Computed values

When SnO2 (P42/mnm) with Cl on 1.04% of the O sites (5.7×10²⁰ cm⁻³) (periodic array of neutral dopants, at the undoped r2SCAN lattice, site symmetry mm2, no spin-orbit coupling) is calculated with TASK on r²SCAN geometries (remark: not checked against measurements; another form is close in energy, and other methods may prefer it), the Fermi level relative to the conduction band minimum is 0.819 eV.

When 3C-SiC (F-43m) containing 1.5×10²¹ cm⁻³ of substitutional Sb_C (3.12% of the C sublattice) (periodic neutral impurities, r2SCAN lattice of the undoped host, spin-orbit coupling neglected) is calculated with DFT (r2SCAN) (remark: not checked against measurements), the penetration of the Fermi level into the rigid conduction band of the undoped host filled with as many electrons is 0.643 eV and the g(EF) of the undoped host in the rigid-band model at equal electron concentration is 4e+21 per eV per cm³.

When InP (F-43m) at 6.25% Te occupancy of the P site (1.2×10²¹ Te atoms per cm³) (neutral dopant repeated periodically, cell clamped at the dopant-free r2SCAN+rVV10 lattice, SO coupling ignored) is calculated with HSE06 on r²SCAN geometries (remark: not checked against measurements; the sampled k-points may miss some valleys), the EF relative to the CB edge (undoped host, equal number of excess electrons, jellium countercharge) is 1.104 eV.

When β-Ga2O3 (C2/m) with Sn on 8.33% of the Ga sites (3.2×10²¹ cm⁻³) (periodic array of neutral dopants, site beside 6 O, at the undoped r2SCAN lattice, site symmetry m, no spin-orbit coupling) is calculated with DFT (r2SCAN) (remark: not checked against measurements), the penetration of the Fermi level into the rigid conduction band of the undoped host filled with as many electrons is 1.895 eV and the g(EF) of the undoped host in the rigid-band model at equal electron concentration is 3.6e+21 per eV per cm³.

We ran LAK on r²SCAN geometries on InAs (F-43m) with Ge on 1.56% of the In sites (2.8×10²⁰ cm⁻³) (periodic array of neutral dopants, at the undoped r2SCAN+rVV10 lattice, no spin-orbit coupling) (remark: not checked against measurements) and found that its penetration of the Fermi level into the rigid conduction band of the undoped host filled with as many electrons is 1.073 eV and its g(EF) of the undoped host in the rigid-band model at equal electron concentration is 1.8e+21 per eV per cm³.

We ran DFT (r2SCAN) on β-Ga₂O₃ (space group C2/m) doped with 9.5×10²⁰ cm⁻³ Ta substituting for 2.5% of the Ga (uncharged dopants in a regular array, each next to 6 oxygen atoms, r2SCAN lattice as before doping, SOC ignored) (remark: not checked against measurements) and found that its Fermi level relative to the conduction band minimum is 1.050 eV.

When SiGe:Sb (F-43m, N_Sb = 8.7×10²⁰ cm⁻³, 3.7% of Si sites) (periodically doped ordered alloy, neutral impurities, r2SCAN cell parameters from before doping, excluding SOC) is calculated with DFT (r2SCAN) (remark: not checked against measurements), the penetration of the Fermi level into the rigid conduction band of the undoped host filled with as many electrons is 0.260 eV and the g(EF) of the undoped host in the rigid-band model at equal electron concentration is 5.3e+21 per eV per cm³.

When heavily oxygen-doped GaN (P63mc, 6.25% of the nitrogen replaced, 2.7×10²¹ dopant atoms/cm³) (periodic neutral impurities, r2SCAN lattice of the undoped host, spin-orbit coupling neglected) is calculated with TASK on r²SCAN geometries (remark: not checked against measurements), the penetration of the Fermi level into the rigid conduction band of the undoped host filled with as many electrons is 1.897 eV and the g(EF) of the undoped host in the rigid-band model at equal electron concentration is 3.5e+21 per eV per cm³.

When Si₃Ge (P-4m2) with a substitutional As concentration of 2.5×10²⁰/cm³ (2.08% of Ge lattice sites) (periodically doped ordered alloy, neutral impurities, r2SCAN cell parameters from before doping, excluding SOC) is calculated with DFT (r2SCAN) (remark: not checked against measurements; the sampled k-points may miss some valleys), the EF relative to the CB edge (undoped host, equal number of excess electrons, jellium countercharge) is 0.252 eV.

We ran DFT (r2SCAN) on GaN (P63mc) with O on 2.78% of the N sites (1.2×10²¹ cm⁻³) (periodic array of neutral dopants, at the undoped r2SCAN lattice, no spin-orbit coupling) (remark: not checked against measurements) and found that its penetration of the Fermi level into the rigid conduction band of the undoped host filled with as many electrons is 1.338 eV and its g(EF) of the undoped host in the rigid-band model at equal electron concentration is 2e+21 per eV per cm³.

We ran DFT (r2SCAN) on SiGe:Bi (F-43m, N_Bi = 8.7×10²⁰ cm⁻³, 3.7% of Si sites) (periodically doped ordered alloy, neutral impurities, r2SCAN cell parameters from before doping, excluding SOC) (remark: not checked against measurements) and found that its EF relative to the CB edge (undoped host, equal number of excess electrons, jellium countercharge) is 0.260 eV.

When W-doped SnO₂ (P42/mnm, 6.25% of Sn sites substituted, 1.7×10²¹ cm⁻³) (periodic neutral impurities, r2SCAN lattice of the undoped host, spin-orbit coupling neglected) is calculated with TASK on r²SCAN geometries (remark: not checked against measurements; dopant states pin the Fermi level, so the carrier count is an estimate), the penetration of the Fermi level into the rigid conduction band of the undoped host filled with as many electrons is 0.685 eV and the g(EF) of the undoped host in the rigid-band model at equal electron concentration is 1e+21 per eV per cm³.

We ran LAK on r²SCAN geometries on Bi-doped Ge (Fd-3m, 6.8×10²⁰ cm⁻³, 1.56 at.% substitutional Bi) (neutral dopants on a regular lattice, r2SCAN cell of the dopant-free crystal, SOC off, L valley used for the CBM) (remark: not checked against measurements) and found that its penetration of the Fermi level into the rigid conduction band of the undoped host filled with as many electrons is 0.374 eV and its g(EF) of the undoped host in the rigid-band model at equal electron concentration is 4.8e+21 per eV per cm³.

We ran DFT (r2SCAN) on Si (Fd-3m) with Bi on 0.781% of the Si sites (3.9×10²⁰ cm⁻³) (periodic array of neutral dopants, at the undoped r2SCAN lattice, no spin-orbit coupling) (remark: not checked against measurements) and found that its penetration of the Fermi level into the rigid conduction band of the undoped host filled with as many electrons is 0.163 eV and its g(EF) of the undoped host in the rigid-band model at equal electron concentration is 4.4e+21 per eV per cm³.

When Si3Ge (P-4m2) with Sb on 2.08% of the Si sites (7.5×10²⁰ cm⁻³) (ordered alloy, periodic array of neutral dopants, site beside 2 Si and 2 Ge, at the undoped r2SCAN lattice, site symmetry mm2, no spin-orbit coupling) is calculated with HSE06 on r²SCAN geometries (remark: not checked against measurements; another form is close in energy, and other methods may prefer it; the sampled k-points may miss some valleys), the Fermi level relative to the conduction band minimum is 0.402 eV.

When cubic In₂O₃ (space group Ia-3) in which Sb replaces 3.12% of the In atoms (9.5×10²⁰ cm⁻³) (periodically repeated neutral dopants, site with 6 O neighbors and point symmetry -3, r2SCAN lattice constants of the pristine host, no SOC) is calculated with DFT (r2SCAN) (remark: not checked against measurements; another form is close in energy, and other methods may prefer it), the EF relative to the CB edge (undoped host, equal number of excess electrons, jellium countercharge) is 1.702 eV.

We ran TASK on r²SCAN geometries on beta-Ga₂O₃ (C2/m) containing 3.2×10²¹ niobium atoms per cubic centimeter in place of 8.33% of its gallium atoms (periodic neutral impurity centers of C1h symmetry, 6 O in the first coordination shell, pristine r2SCAN lattice vectors, non-SOC calculation) (remark: not checked against measurements; dopant states pin the Fermi level, so the carrier count is an estimate) and found that its Fermi level relative to the conduction band minimum is 0.227 eV.

We ran LAK on r²SCAN geometries on SiGe (F-43m) at 6.25% Sb occupancy of the Ge site (1.5×10²¹ Sb atoms per cm³) (periodically doped ordered alloy, neutral impurities, r2SCAN cell parameters from before doping, excluding SOC) (remark: not checked against measurements) and found that its penetration of the Fermi level into the rigid conduction band of the undoped host filled with as many electrons is 0.348 eV and its g(EF) of the undoped host in the rigid-band model at equal electron concentration is 7e+21 per eV per cm³.

We ran DFT (r2SCAN) on beta-Ga₂O₃ (C2/m) containing 3.2×10²¹ tungsten atoms per cubic centimeter in place of 8.33% of its gallium atoms (periodic neutral impurity centers of C1h symmetry, 6 O in the first coordination shell, pristine r2SCAN lattice vectors, non-SOC calculation) (remark: not checked against measurements; dopant states pin the Fermi level, so the carrier count is an estimate) and found that its Fermi level relative to the conduction band minimum is 0.349 eV.

We ran TASK on r²SCAN geometries on 3C-SiC (F-43m) at a substitutional As doping level of 4.5×10²⁰/cm³ (0.926% of C sites) (periodic neutral impurities, r2SCAN lattice of the undoped host, spin-orbit coupling neglected) (remark: not checked against measurements) and found that its EF relative to the CB edge (undoped host, equal number of excess electrons, jellium countercharge) is 0.325 eV.

When diamond-cubic Ge (Fd-3m) with 3.12% of its atoms replaced by As (1.4×10²¹ cm⁻³) (neutral dopants on a regular lattice, r2SCAN cell of the dopant-free crystal, SOC off, L valley used for the CBM) is calculated with HSE06 on r²SCAN geometries (remark: not checked against measurements; the Fermi level is uncertain; the sampled k-points may miss some valleys), the Fermi level relative to the conduction band minimum is 0.502 eV.

We ran HSE06 on r²SCAN geometries on heavily indium-doped ZnO (P63mc, 6.25% of the zinc replaced, 2.6×10²¹ dopant atoms/cm³) (periodic neutral impurities, r2SCAN lattice of the undoped host, spin-orbit coupling neglected) (remark: not checked against measurements; the Fermi level is uncertain) and found that its Fermi level relative to the conduction band minimum is 1.764 eV.

We ran DFT (r2SCAN) on O-site-doped InGaZnO₄ (R3m, H/(H + O) = 1.56 at.%, N_H = 7.7×10²⁰ cm⁻³) (crystal with Ga and Zn in separate layers, periodic array of neutral dopants, site beside 1 Ga and 3 Zn, at the undoped r2SCAN lattice, no spin-orbit coupling) (remark: not checked against measurements) and found that its EF relative to the CB edge (undoped host, equal number of excess electrons, jellium countercharge) is 1.003 eV.

We ran DFT (r2SCAN) on GaN (P63mc) with S on 1.39% of the N sites (6.1×10²⁰ cm⁻³) (periodic array of neutral dopants, at the undoped r2SCAN lattice, no spin-orbit coupling) (remark: not checked against measurements) and found that its Fermi level relative to the conduction band minimum is 0.960 eV.

We ran LAK on r²SCAN geometries on cubic In₂O₃ (space group Ia-3) in which Zr replaces 3.12% of the In atoms (9.5×10²⁰ cm⁻³) (periodically repeated neutral dopants, site with 6 O neighbors and point symmetry 2, r2SCAN lattice constants of the pristine host, no SOC) (remark: not checked against measurements; another form is close in energy, and other methods may prefer it) and found that its Fermi level relative to the conduction band minimum is 1.127 eV.

We ran HSE06 on r²SCAN geometries on heavily lanthanum-doped ZnO (P63mc, 2.78% of the zinc replaced, 1.2×10²¹ dopant atoms/cm³) (periodic neutral impurities, r2SCAN lattice of the undoped host, spin-orbit coupling neglected) (remark: not checked against measurements) and found that its EF relative to the CB edge (undoped host, equal number of excess electrons, jellium countercharge) is 1.214 eV.

When InGaZnO4 (R3m) with Hf on 25% of the Ga sites (3.1×10²¹ cm⁻³) (crystal with Ga and Zn in separate layers, periodic array of neutral dopants, at the undoped r2SCAN lattice, no spin-orbit coupling) is calculated with LAK on r²SCAN geometries (remark: not checked against measurements; the Fermi level is uncertain), the Fermi level relative to the conduction band minimum is 1.888 eV.

When P-doped SnO₂ (P42/mnm, 6.25% of Sn sites substituted, 1.7×10²¹ cm⁻³) (periodic neutral impurities, r2SCAN lattice of the undoped host, spin-orbit coupling neglected) is calculated with LAK on r²SCAN geometries (remark: not checked against measurements), the EF relative to the CB edge (undoped host, equal number of excess electrons, jellium countercharge) is 1.542 eV.

We ran TASK on r²SCAN geometries on heavily doped InGaZnO₄ (R3m) in which 1.4×10²¹ tungsten atoms per cm³ replace 11.1% of the indium atoms (crystalline, Ga and Zn in distinct layers, ordered neutral dopants, lattice constants fixed at pristine r2SCAN values, dopant site symmetry m, SOC neglected) (remark: not checked against measurements; dopant states pin the Fermi level, so the carrier count is an estimate) and found that its penetration of the Fermi level into the rigid conduction band of the undoped host filled with as many electrons is 0.459 eV and its g(EF) of the undoped host in the rigid-band model at equal electron concentration is 8.4e+20 per eV per cm³.

We ran HSE06 on r²SCAN geometries on β-Ga₂O₃ (space group C2/m) doped with 9.5×10²⁰ cm⁻³ F substituting for 1.67% of the O (neutral dopants periodically arranged on Cs sites adjoining 3 Ga (including 1 tetrahedral), undoped lattice constants from r2SCAN, SOC omitted) (remark: not checked against measurements; another form is close in energy, and other methods may prefer it) and found that its penetration of the Fermi level into the rigid conduction band of the undoped host filled with as many electrons is 1.044 eV and its g(EF) of the undoped host in the rigid-band model at equal electron concentration is 1.7e+21 per eV per cm³.

When ZnO (P63mc) with Hf on 2.78% of the Zn sites (1.2×10²¹ cm⁻³) (periodic array of neutral dopants, at the undoped r2SCAN lattice, no spin-orbit coupling) is calculated with DFT (r2SCAN) (remark: not checked against measurements), the penetration of the Fermi level into the rigid conduction band of the undoped host filled with as many electrons is 1.677 eV and the g(EF) of the undoped host in the rigid-band model at equal electron concentration is 3.1e+21 per eV per cm³.

When Si₃Ge (P-4m2) with a substitutional Bi concentration of 7.5×10²⁰/cm³ (6.25% of Ge lattice sites) (periodically doped ordered alloy, neutral impurities, r2SCAN cell parameters from before doping, excluding SOC) is calculated with DFT (r2SCAN) (remark: not checked against measurements; the sampled k-points may miss some valleys), the Fermi level relative to the conduction band minimum is 0.517 eV.